cubic Fe$_3$Sb (Fm-3m) / r²SCAN / reflection dip wavelength λ$_{dip}$: 510 nm / R at the reflectance dip: 42 %